Calculated properties

crystal & case & functional & remark & quadrupole coupling eQVzz/h of ¹⁷O [MHz] & net spin on the atom (in its Voronoi cell) [electrons] \\
\hline
monoclinic HfO$_{2}$ & P atom occupying an O lattice site (P$_{\mathrm{O}}$), charge +2, spin 1/2, on the O site with 3 Hf at a mean 2.08 Å, about C1 symmetry, nucleus: O with 3 Hf at 2.07 to 2.17 Å and 1 P at 2.36 Å, 2.36 Å from the atom with the most spin & r2SCAN on HSE06 geometries & this charge is never the stable one & 1.61 & 0.056 \\